Calculated properties

PET-OMAD-S (machine-learned potential) gives C$_5$Si$_3$W$_2$ (I-4m2) (-2% equibiaxial strain in (001)) an elastic strain energy of 8.743 meV/atom and an avg. in-plane stress (+ = tension) of -6.431 GPa.
SevenNet-l3i5 (machine-learned potential) predicts that Cd$_3$S$_8$Zn$_5$ (P3m1) (+3% uniaxial deformation along [1-100], cell otherwise fixed) has an elastic strain energy of 5.361 meV/atom and a σ$_{uniaxial}$ (tensile > 0) of 2.509 GPa.
r2SCAN predicts that LaScBr4Cl2 (Pm) (+1.5% uniaxial strain along [001]) has an elastic strain energy of 0.179 meV/atom and a σ$_{uniaxial}$ (tensile > 0) of 0.113 GPa.
PBE gives AgBrClLi (P4/mmm) (-1.2% equibiaxial strain in (100)) an elastic strain energy of 1.208 meV/atom and an avg. in-plane stress (+ = tension) of -0.618 GPa.
PET-OMAD-S (machine-learned potential) gives B11 AgZr (-1.5% equibiaxial strain in (100)) an elastic strain energy of 2.409 meV/atom and an avg. in-plane stress (+ = tension) of -1.377 GPa.
PBEsol predicts that Hg$_2$S$_6$TeZn$_5$ (R3m) (+2% (0001) biaxial strain, out-of-plane dimension fixed) has an elastic strain energy of 6.380 meV/atom and an avg. in-plane stress (+ = tension) of 2.651 GPa.
revPBE predicts that a 2D slab of In$_6$SSe$_5$ (biaxial in-plane strain ε = +2.4%) has an elastic strain energy of 6.519 meV/atom and a mean in-plane 2D stress (positive = tensile) of 1.340 N/m.
PBEsol gives 2H-GaSb (-0.5% equibiaxial strain in (0001)) an elastic strain energy of 0.575 meV/atom and an avg. in-plane stress (+ = tension) of -0.609 GPa.
PET-OMAD-S+D3(BJ) (machine-learned potential) gives HfSSe (P3m1) (+1% equibiaxial strain in (0001)) an elastic strain energy of 1.893 meV/atom and an avg. in-plane stress (+ = tension) of 1.392 GPa.
GFN1-xTB (tight binding) gives Ni8GeSi7 (Pm) (+3.6% uniaxial strain along [001]) (remark: doubtful: it relaxed to a cell whose proportions differ from the given one's by over 8%) an elastic strain energy of 3.056 meV/atom and a σ$_{uniaxial}$ (tensile > 0) of 1.755 GPa.
MACE-MPA-0+D3(BJ) (machine-learned potential) predicts that β-Ge$_3$N$_4$ (P6$_3$/m) (+3% (0001) biaxial strain, out-of-plane dimension fixed) has an elastic strain energy of 27.52 meV/atom and an avg. in-plane stress (+ = tension) of 10.87 GPa.
MACE-MPA-0 (machine-learned potential) gives C$_3$Hf$_2$NZr$_2$ (R3m) (+1.5% uniaxial deformation along [0001], cell otherwise fixed) an elastic strain energy of 4.367 meV/atom and a σ$_{uniaxial}$ (tensile > 0) of 7.255 GPa.